| Compound | Space group | System | observed | Theory | Remark | Result |
|---|---|---|---|---|---|---|
| AlO₆ScY₂ | R3̄ | - | - | PBE | - | elastic Debye temperature 578.5 K |
| GeN₂OSi | Cm | neutral point defect V_Ge, 30-atom supercell, -2.25% in-plane biaxial strain, (100)-oriented in the ordered crystal's frame | - | LAK | - | calculated widest gap near the Fermi level 2.226 eV; calculated gap between filled and empty levels 1.103 eV |
| AlO₃Sc | R3̄ | neutral point defect V_Sc, cell size N_atoms = 40 | - | r2SCAN | - | calculated widest gap near the Fermi level 4.821 eV; calculated gap between filled and empty levels 0.000 eV |
| NbO₅Ta | Pm | neutral point defect V_O (next to 2 Ta), 28-atom supercell, referenced to the pure elements | - | SevenNet-l3i5 (machine-learned potential) | - | formation energy 4.65 eV |
| Au₂MgPbSn₂ | R3m | point defect Bi_Pb, 1 out of 4 | - | PBEsol | - | substitution energy 0.02 eV |
| AlMoW | I4mm | (100) slab, 8.1 Å slab | - | PBEsol | - | density of states within about 0.2 eV of the Fermi level 0.805 states/eV per atom |
| GaB2N2As | Cm | (010) surface, 9.1 Å film | - | PBE+D3(BJ) | doubtful: the cells may differ in a second way, such as a distortion that only some of them made, so their differences needn't come from the stated change | ionization energy 5.03 eV |
| Li₄Na₃O₄Rb | Pm | - | - | PBEsol | - | mean electronic relative permittivity 3.169; long-wavelength refractive index (mean over directions) 1.780 |
| C₄Si | R3̄m | (101̄1) slab, 7.1 Å slab | - | PBEsol | - | surface energy 1.78 J/m2 |
| Ge₃N₈Zr₃ | R3 | - | - | HSE06 | - | calculated widest gap near the Fermi level 2.372 eV; calculated gap between filled and empty levels 2.372 eV |
| AsFe₂I | - | point defect Te_As in a sheet, dopant: Te, 25% | - | LDA | doubtful | work function 5.22 eV |
| Hg3S2Se | C2 | P substituting for S, 1 in 8 | - | PBE+D3(BJ) | - | lattice constant a 7.287 Å; lattice constant b 4.138 Å; lattice constant c 9.603 Å; mean distance from the doped site to its 2 nearest neighbours 2.432 Å; change in volume per atom -1.662 % |
| NaAlGe | P4/nmm | - | - | PBEsol | - | density of states within about 0.2 eV of the Fermi level 0.146 states/eV per atom |
| AlB2-type YB2 | P6/mmm | - | - | WC | - | density of states within about 0.4 eV of the Fermi level 0.339 states/eV per atom |
| Si | I-43m | P substituting for Si (site 2 of 4), 4.35% P | undoped Si (adamantine, Fd-3m): band gap = 1.12 eV (300 K) | SCAN | - | calculated widest gap near the Fermi level 1.404 eV; calculated gap between filled and empty levels 0.000 eV |
| LiAlH4 | P-43m | (110) surface, 8.5 Å film | - | LDA | - | ionization energy 6.67 eV |